First-principles data

compound; symmetry; theory; density [g/cm³]; mean distance to the nearest neighbour [Å]; lattice constant a [Å]; lattice constant b [Å]; lattice constant c [Å]; mean distance from the Sr site to its 4 nearest neighbours [Å]
orthorhombic BaSrTi2O6; Pmm2; DFT (PBE); 5.402; 2.079; 3.962; 7.922; 4.080; 2.700